Calculated properties

substitutional N on an O site with added H near the amorphous Al₂O₃/amorphous InGaZnO₄ interface, 6.6 angstroms inside the InGaZnO₄ (amorphous) from interface 2 | hybrid DFT (HSE06) (remark: one site in one model; includes a wider rearrangement of the stack; an unsure charge correction; the passivant doesn't stay bonded at the defect; its depth differs with its charge; not checked against measurements) | E_b (positive if bound) vs. interstitial H 4.7 Å into amorphous InGaZnO₄, E_F at the valence band maximum of amorphous InGaZnO₄: -0.44 eV | binding energy of H relative to interstitial H at 4.7 Å into the amorphous InGaZnO₄, positive for bound, E_F at the a-InGaZnO₄ midgap: -0.44 eV